{"compound": "SiCl3OCH(CH3)2(ads) on TiSi2(021) (C49 structure, Si termination, a < c < b)", "method": "detailed balance with unit sticking on rev-vdW-DF2", "remark": "this method missed its lab check on binding energies", "log10 of the desorption rate constant in s⁻¹ at 200 °C": 11.9, "log10 of the desorption rate constant in s⁻¹ at 300 °C": 12.7, "log10 of the desorption rate constant in s⁻¹ at 400 °C": 13.3}
{"compound": "wurtzite CdSe", "space_group": "P63mc", "system": "Ta on Cd's site", "method": "DD-RSH-CAM", "remark": "a further charge may be stable", "max. stable charge state q [e]": 3, "minimum stable charge q_min [e]": 0.00}
{"compound": "(2×2)-O/Ru(0001) with 1/4 ML of O at hcp sites", "system": "reaction SiMe3(NMe2) → SiMe3* + NMe2* (SiMe3(NMe2) = (dimethylamino)trimethylsilane), 1.01 nm² cell", "method": "rev-vdW-DF2//r2SCAN+rVV10", "remark": "not checked against measurements", "ΔE, separated reactants → adsorbed products, annealed surface [eV]": -1.84}
{"compound": "OH-terminated amorphous SiO2 (4.1 OH nm⁻²)", "system": "C atom (in C4H12NSi; bonded to 2 H, N and C; one of 2 alike) of the adsorbed product of the step O-H* + SiH2(NEt2)2 → O-SiH2(NEt2)* + HNEt2, coverage 0.69 per nm²", "method": "r2SCAN+rVV10", "remark": "one small patch, and a learned potential made the glass; the surface is metastable, as it has a lower form; the product may have lower forms", "length of the C–H bond [Å]": 1.09, "length of the C–N bond [Å]": 1.48, "C–C bond length [Å]": 1.52, "perpendicular height above the outermost heavy atom of the adsorbate-free substrate [Å]": -0.7}
{"compound": "the gas-phase reaction SiMe(OMe)3 → SiHMe(OMe)2 + HCHO", "method": "ωB97M(2)//PBE0-D3(BJ)", "remark": "not checked against measurements", "single-step barrier height in enthalpy at 298 K [kJ mol⁻¹]": 305.8}
{"compound": "rock-salt NbC", "space_group": "Fm-3m", "method": "r2SCAN+rVV10//rev-vdW-DF2", "remark": "not checked against measurements", "harmonic formation enthalpy at 298 K [eV per atom]": -0.696}
{"compound": "(0001) surface of graphite", "system": "one impact of a neutral 14 eV Ar atom, incident at 60° from the normal, on a line that passes 1.42 Å from C at the top and 1.17 Å from C at the top, slab at 0 K", "method": "r2SCAN molecular dynamics", "remark": "not checked against measurements; one trajectory, not a mean", "kinetic energy of the scattered Ar [eV]": 9.65, "energy ratio E1/E0 of the scattered Ar projectile [%]": 68.9, "θ_out of reflected Ar w.r.t. the surface normal [degrees]": 66, "change in flight direction of the Ar projectile on reflection [degrees]": 54}
{"compound": "a-HfO2/a-InGaZnO4 stack", "system": "O atom (bonded to 1 Ga at 1.84 Å and 2 In at 2.12 to 2.17 Å; 5.5 Å from the defect's centre; 3.4 Å into the amorphous InGaZnO4 from the interface) at an O vacancy (charge 0; 6.5 Å into the amorphous InGaZnO4 from the interface) in a stack", "method": "PBEsol ΔSCF on HSE06 geometries", "remark": "atoms' shifts narrowly missed their lab check; one small model of the interface", "O 1s core-level shift with respect to the mean binding energy in the interior of a-InGaZnO4 without the defect [eV]": -0.06, "O 1s core-level shift in the initial-state approximation, relative to the average for atoms inside the amorphous InGaZnO4 in the absence of the defect [eV]": -0.02, "O 1s CLS, screening part (ref. mean line inside defect-free a-InGaZnO4) [eV]": -0.04}